| Crystal | Space group | System | Theory | Remark | N(E) within ~0.4 eV of E_F [states/eV per atom] |
|---|---|---|---|---|---|
| Pd2Au3Cu | C2/m | Cd substituting for Pd (site 1 of 3), 1 in 12 | PBEsol | - | 0.397 |
| tetragonal VTi2C3 | I4/mmm, #139 | nitrogen at the carbon position (next to 5 Ti and 1 V), x_N = 16.7% | HSE06 | - | 0.310 |
| tetragonal YC2 | I4/mmm | Na substituting for Y, 1 in 8 | BEEF-vdW | - | 0.243 |
| YNi3Ga2 | P6/mmm | Sc substituting for Y (6-fold site), 1 in 6 | PBEsol | - | 0.556 |
| orthorhombic AlHf3N | Cmcm, #63 | ruthenium at the hafnium position (15-fold site), substitution level 1/18 | AM05 | - | 0.509 |
| monoclinic BaSbAsP | C2, #5 | - | LAK | - | 0.048 |
| orthorhombic RhIr4Y2B4 | Fmmm, #69 | palladium at the iridium position (site 1 of 2), substitution level 1/12 | BEEF-vdW | - | 0.330 |
| rhombohedral Nb3TiC2N2 | R3m, #160 | neutral nitrogen monovacancy (next to 3 Nb and 3 Ti), supercell of 32 atoms | r²SCAN+SOC | - | 0.329 |
| trigonal Sn5Ge7 | P3, #143 | indium at the tin position (next to 1 Ge and 3 Sn), substitution level 1/15 | revTPSS | - | 0.141 |
| tetragonal Hf2Ge | I4/mcm, #140 | lanthanum at the hafnium position, substitution level 1/16 | PBEsol | - | 0.517 |
| La8Rh3Co | R-3m | - | r²SCAN+rVV10 | doubtful: it relaxed to a cell whose proportions differ from the given one's by over 8% | 0.927 |
| La2BiO2 | I4/mmm | Mg substituting for Bi, 11.1% Mg | PBEsol | doubtful: the k-mesh, or the interpolation on it, may be too coarse | 0.179 |